{"formula": "Pd5V4 (001) surface", "sg": "I4/mmm", "case": "7.4 Å thick film", "xc": "DFT-HSE06", "workfunction [eV]": 4.3}
{"formula": "C3HfZr2 (10-10) surface", "sg": "P-3m1", "case": "8.5 Å thick film", "xc": "r²SCAN+rVV10+SOC", "workfunction [eV]": 3.7}
{"formula": "AuRuTi2 (110) surface", "sg": "P4/mmm", "case": "10.7 Å thick film", "xc": "DFT-r2SCAN", "workfunction [eV]": 4.3}
{"formula": "AgF12P2", "sg": "P-1", "case": "nanosheet, 2-layer-thick film", "xc": "HSE06+D3(BJ)", "workfunction [eV]": 10.3}
{"formula": "Y2RuF2", "sg": "I4/mmm", "case": "(100) surface, 12.2 Å film", "xc": "DFT-r2SCAN", "workfunction [eV]": 3.1}
{"formula": "BaCuSi (001) surface", "sg": "P213", "case": "9.8 Å thick film", "xc": "HISS", "workfunction [eV]": 2.9}
{"formula": "Zr3TaSe8", "sg": "R-3m", "case": "sheet, 2 layers", "xc": "r²SCAN+D3(BJ)", "workfunction [eV]": 5.1}
{"formula": "InMgNi2 (10-10) surface", "sg": "P63/mmc", "case": "7.4 Å thick film", "xc": "HSEsol", "workfunction [eV]": 4.4}
{"formula": "Ti4Ga5Sn", "sg": "P4/m", "case": "(110) surface, 13.4 Å film", "xc": "HSEsol", "workfunction [eV]": 3.6}
{"formula": "BiZr (001) surface", "sg": "P213", "case": "8.6 Å thick film", "xc": "DFT-r2SCAN", "workfunction [eV]": 3.9}
{"formula": "Fe4Si2Y (100) surface", "sg": "P42/mnm", "case": "3.5 Å thick film", "xc": "DFT-HSE06", "remark": "doubtful", "workfunction [eV]": 4.3}
{"formula": "La3PSe2", "sg": "Immm", "case": "(001) surface, 19.2 Å film", "xc": "HSEsol", "workfunction [eV]": 2.4}
{"formula": "Al5LaY4 (101) surface", "sg": "P4/mmm", "case": "10.6 Å thick film", "xc": "HSE03+SOC", "workfunction [eV]": 3.4}
{"formula": "LaYInGa", "case": "(110) film, about 8 Å thick", "xc": "HISS+SOC", "workfunction [eV]": 3.5}
{"formula": "Nb5Pd2 (100) surface", "sg": "I4/mmm", "case": "6.6 Å thick film", "xc": "DFT-r2SCAN", "workfunction [eV]": 3.7}
{"formula": "Ca4In2O (001) surface", "sg": "I41/amd", "case": "6.8 Å thick film", "xc": "vdW-DF-cx", "workfunction [eV]": 2.6}
{"formula": "Al5Co2Ni2Pt (101) surface", "sg": "P4/mmm", "case": "5.5 Å thick film", "xc": "DFT-r2SCAN", "remark": "doubtful", "workfunction [eV]": 4.2}
{"formula": "AlHf5Pb2", "case": "slab cut parallel to the (101) plane, thickness ≈ 7 Å", "xc": "DFT-r2SCAN", "workfunction [eV]": 3.7}
{"formula": "AuCuZr", "case": "slab cut parallel to the (100) plane, roughly 8 Å in thickness, outermost Au sites occupied by Ag", "xc": "DFT-r2SCAN", "workfunction [eV]": 3.8}
{"formula": "BaIr2Sn2 (100) surface", "sg": "P4/nmm", "case": "6.8 Å thick film", "xc": "DFT-PBEsol", "workfunction [eV]": 3.6}
{"formula": "B19 VPt", "sg": "Pmma", "case": "(001) surface, 9.5 Å film", "xc": "rev-vdW-DF2", "workfunction [eV]": 5.3}
{"formula": "Mg5Pt2 (001) surface", "sg": "C2/c", "case": "7.5 Å thick film", "xc": "DFT-PBEsol", "workfunction [eV]": 4.0}
{"formula": "Ag2BaGe2", "case": "slab cut parallel to the (100) plane, roughly 9 Å in thickness, outermost Ag sites occupied by Cd", "xc": "DFT (LDA)", "workfunction [eV]": 3.5}
{"formula": "Au3TiZn2 (110) surface", "sg": "P4/mmm", "case": "8.6 Å thick film", "xc": "DFT-HSE06", "workfunction [eV]": 4.5}
{"formula": "AuSnSb", "sg": "P213", "case": "(001) surface, 13.3 Å film", "xc": "r²SCAN+SOC", "workfunction [eV]": 4.4}
{"formula": "Nb5Ru", "sg": "P4/mmm", "case": "(110) surface, 4.5 Å film", "xc": "HISS", "workfunction [eV]": 4.4}
{"formula": "Ni2SeTe2", "sg": "P-1", "case": "(001) surface, 14.9 Å film", "xc": "DFT-PBEsol", "workfunction [eV]": 4.7}
{"formula": "Y2GeAs", "sg": "Cmcm", "case": "(001) surface, 6.0 Å film", "xc": "DFT-PBEsol", "workfunction [eV]": 3.3}
{"formula": "AsBiRu (010) surface", "sg": "P21/c", "case": "12.9 Å thick film", "xc": "DFT-HSE06", "workfunction [eV]": 4.6}
{"formula": "C6Hf5Ta", "case": "slab cut parallel to the (010) plane, ~15 Å thick ({110} of the parent cubic lattice), outermost C replaced by Ge", "xc": "HISS", "workfunction [eV]": 5.0}
{"formula": "Nb2SnTi (110) surface", "sg": "F-43m", "case": "7.0 Å thick film", "xc": "WC", "workfunction [eV]": 4.1}
{"formula": "AgAuMg2", "case": "slab cut parallel to the (110) plane, roughly 9 Å in thickness, outermost Ag sites occupied by Cu", "xc": "PBEsol+SOC", "workfunction [eV]": 4.0}